Calculated properties

Compound	System	Functional	Nearest nonbonded approach of adsorbate Zn to surface S [Å]
ZnEt2 adsorbed on a free monolayer of MoS2	not dissociated, surface concentration 0.72E14 cm-2	r2SCAN+rVV10	3.56